Simulation summary

GGA-PBEsol predicts that the (100) LiCuS2 surface (space group Pnnm) (5.8 Å slab) has a surface energy of 0.30 J/m2.

GGA-PBEsol gives the (001) B1 HfC surface (9.2 Å slab) (remark: doubtful: it includes the strain energy of another functional's geometry) a surface energy of 1.97 J/m2. When HfC (phase not stated) is measured, the mean surface energy is 2.13 J/m² (1723 K, multiphase equilibrium).